DFT results

At the HSE06 level, a (100) slab of HfTaGe in P4/nmm (9.5 Å thick layer) shows a calculated energy gap of 0.0 eV. According to r2SCAN, the (110) surface of TaMo3 in Fm-3m (13.4 Å film) has a calculated energy gap of 0.0 eV. According to r2SCAN, Ba4C2N4Br2ICl in P1 has a calculated energy gap of 4.2 eV. At the r2SCAN level, the (11-20) surface of KTaO3 in R-3 (10.9 Å film) shows a calculated energy gap of 5.0 eV. As measured, bulk KTaO3 (cubic perovskite, Pm-3m) has a band gap of 3.62 eV (286 K, second of two analyses of same data, Faraday effect).